DFT results

| crystal | space group | theory | volume [Å³ per atom] |
|---|---|---|---|
| Au3Pt2Sr | P6/mmm, No. 191 | r²SCAN+SOC | 20.1 |